DFT results

When one impact of a neutral 25 eV O atom on bare m-HfO₂(-111) surface (incident along the normal, on a line that passes 0.80 Å from O 1.2 Å below the top and 1.59 Å from Hf 1.2 Å below the top, slab at 0 K, at the moment of the greatest force on the projectile) is calculated with r²SCAN molecular dynamics (remark: one trajectory, not a mean), the force on the projectile is 36.0 eV/Å, the distance from the projectile to the nearest O atom is 1.06 Å, the depth of the projectile (below the host's highest atom, negative above it) is 0.67 Å and the kinetic energy of the projectile is 15.01 eV.

We ran r²SCAN molecular dynamics on one impact of a neutral 25 eV N atom on bare Si(100)-p(2×2) surface with asymmetric dimers (incident along the normal, on a line that passes 1.79 Å from Si at the top and 0.84 Å from Si 1.4 Å below the top, slab at 0 K, at the moment of the greatest force on the projectile) (remark: one trajectory, not a mean) and found that its force on the projectile is 61.5 eV/Å, its distance from the projectile to the nearest Si atom is 1.18 Å, its depth of the projectile (below the host's highest atom, negative above it) is 0.71 Å and its kinetic energy of the projectile is 15.90 eV.